Simulation summary

C6H2B2Cl2O4 (P-1, No. 2), under 4 GPa pressure
functional: rVV10
mean electron mass: 1.28 m_e

AgMnO2 (P-1, No. 2)
functional: TASK
net moment: 0.0 μB/atom